Compound  Case  Theory  Remark  Oxide conduction band minimum relative to the Fermi level [eV]
a-Al$_2$O$_3$ sandwiched between two Pt(111) electrodes  int. 1  r2SCAN  one small model of the interface; the same calculation in HSE06 failed its lab check  2.67
amorphous HfO$_2$ sandwiched between TaN(001) electrodes, with extra oxygen at an areal density of 4.8 atoms/nm²  int. 1  r2SCAN  one small model of the interface; the same calculation in HSE06 failed its lab check  1.32
a stack of monoclinic HfO2(010) between Mo(110) electrodes  interface 1  HSE06  one small model of the interface; this method failed its lab check  1.49
amorphous Al$_2$O$_3$ sandwiched between TaN(001) electrodes, with extra oxygen at an areal density of 4.8 atoms/nm²  int. 1  LAK  one small model of the interface; the same calculation in HSE06 failed its lab check  1.20
a-Al$_2$O$_3$ sandwiched between two W(110) electrodes  int. 1  r2SCAN  one small model of the interface; the same calculation in HSE06 failed its lab check  1.14
stack of monoclinic HfO2(010) between W(110) electrodes  int. 1  LAK  one small model of the interface; the same calculation in HSE06 failed its lab check  1.17
Ru(0001)/a-SiO$_2$/Ru(0001) stack with 1.1 additional O atoms per nm²  int. 1  r2SCAN  one small model of the interface; the same calculation in HSE06 failed its lab check  3.07
Ti$_3$AlC(001)/a-HfO$_2$/Ti$_3$AlC(001) sandwich structure  int. 2  r2SCAN  one small model of the interface; the same calculation in HSE06 failed its lab check  0.61
a stack of amorphous HfO2 between Ru(0001) electrodes  interface 1  HSE06  one small model of the interface; run without spin; this method failed its lab check  2.34
a stack of monoclinic ZrO2(010) between TiN(001) electrodes with 5.5 more O per nm²  interface 1  r2SCAN  one small model of the interface; the same calculation in HSE06 failed its lab check  1.39
a stack of monoclinic HfO2(010) between TiN(001) electrodes with 7.5 more O per nm²  interface 2  LAK  one small model of the interface; the same calculation in HSE06 failed its lab check  2.04
stack of monoclinic HfO2(010) between Pt(111) electrodes  int. 1  HSE06  one small model of the interface; run without spin; this method failed its lab check  2.74
stack of orthorhombic Hf0.5Zr0.5O2 between TiN(111) electrodes  int. 2  HSE06  one small model of the interface; run without spin; this method failed its lab check  0.77